DFT results

Within r2SCAN, N₂NiSc₂ (I4/mmm, tetragonal) is found to have a ρλ along the worst axis of 74.6 ×10⁻¹⁶ Ω m².
Co₃NiP₄Y₂ (P-4m2, tetragonal) was studied in r2SCAN, where its ρλ along the worst axis equals 62.8 ×10⁻¹⁶ Ω m².
ordered La₃BiTe₁.₅S₀.₅ (C2/m, monoclinic) was studied in r2SCAN+rVV10, where its ρλ along the worst axis equals 74.7 ×10⁻¹⁶ Ω m².
Within r2SCAN, Al₂Ni₄Sr₃ (C2/m, monoclinic) is found to have a ρλ along the worst axis of 49.8 ×10⁻¹⁶ Ω m².
Within r2SCAN, Y₅Zn₃ (P4/mmm, tetragonal) is found to have a ρλ along the worst axis of 55.8 ×10⁻¹⁶ Ω m².
CdZr (P4/nmm, tetragonal) was studied in r2SCAN, where its ρλ along the worst axis equals 22.3 ×10⁻¹⁶ Ω m².
Fe3Rh4Zn (R-3m) was studied in r2SCAN, where its ρλ along the worst axis equals 27.0 ×10⁻¹⁶ Ω m² and its spin polarization of the current equals 93 %.
Ir₂Pt₃Rh₄ (C2/m, monoclinic) was studied in r2SCAN, where its ρλ along the worst axis equals 5.71 ×10⁻¹⁶ Ω m².
In₅PdSc₆ (Cmmm, orthorhombic) was studied in r2SCAN, where its ρλ along the worst axis equals 22.7 ×10⁻¹⁶ Ω m².
Within r2SCAN, Pd₂SrZn₂ (I4/mmm, tetragonal) is found to have a ρλ along the worst axis of 24.0 ×10⁻¹⁶ Ω m².
In3Ga2Bi2 (C2/m) was studied in r2SCAN+rVV10, where its ρλ along the worst axis equals 17.8 ×10⁻¹⁶ Ω m².
Within r2SCAN, As₂CsRh₂ (I4/mmm, tetragonal) is found to have a ρλ along the worst axis of 160 ×10⁻¹⁶ Ω m².
Within r2SCAN, Co₂LaSi₄Y (Pm, monoclinic) is found to have a ρλ along the worst axis of 32.8 ×10⁻¹⁶ Ω m² and a spin polarization of the current of 26 %.
O₆RhRuYb₂ (C2/m, monoclinic) was studied in r2SCAN, where its ρλ along the worst axis equals 140 ×10⁻¹⁶ Ω m² and its spin polarization of the current equals -100 %.
Ga2Al (C2/m) was studied in r2SCAN, where its ρλ along the worst axis equals 7.24 ×10⁻¹⁶ Ω m².
Within r2SCAN, As₂HfSr (R-3m, rhombohedral) is found to have a ρλ along the worst axis of 119 ×10⁻¹⁶ Ω m².
BiPd₈Si₂ (C2/m, monoclinic) was studied in r2SCAN, where its ρλ along the worst axis equals 17.2 ×10⁻¹⁶ Ω m².
Cu₄NiPd₃ (P4/mmm, tetragonal) was studied in r2SCAN, where its ρλ along the worst axis equals 13.3 ×10⁻¹⁶ Ω m² and its spin polarization of the current equals 33 %.
CuHfZn₁₁ (C2/m, monoclinic) was studied in r2SCAN, where its ρλ along the worst axis equals 22.9 ×10⁻¹⁶ Ω m².
AuLa₂Pd₃ (Fmmm, orthorhombic) was studied in r2SCAN, where its ρλ along the worst axis equals 28.6 ×10⁻¹⁶ Ω m².
Within r2SCAN, AuSn₃ (I4/mmm, tetragonal) is found to have a ρλ along the worst axis of 36.6 ×10⁻¹⁶ Ω m².
HfTiNbAu (P4mm) was studied in r2SCAN, where its ρλ along the worst axis equals 12.2 ×10⁻¹⁶ Ω m².
GaHf₂Ir₅ (Pbam, orthorhombic) was studied in r2SCAN, where its ρλ along the worst axis equals 31.2 ×10⁻¹⁶ Ω m².
Within r2SCAN, MoZr₂ (C2/m, monoclinic) is found to have a ρλ along the worst axis of 16.9 ×10⁻¹⁶ Ω m² and a spin polarization of the current of 28 %.